Calculated properties

formula & symmetry & method & resistivity at 300 K of a square wire 8 nm wide in r2SCAN [μΩ cm] \\
\hline
VB2 & I41/amd & r²SCAN & 20.7 \\